Formula, Symmetry, System, Theory, Remark, Refractive index n (λ = 589 nm), Extinction coefficient at 589 nm
InB₃NP₃, "Pm, no. 6", at 9 GPa, PBEsol, doubtful, 3.466, 2.089